r2SCAN+rVV10 run on amorphous AlF3 (a-AlF3), reaction Al* + 3 F* + 3 CH4(g) → Al vacancy + Al(CH3)3(g) + 3 HF(g) at a top Al atom (originally bonded to 5 F), 1.39 nm² cell (remark: this method missed its lab check on which materials etch; one site of one small amorphous model) finished: overall reaction energy per atom removed = 10.36 eV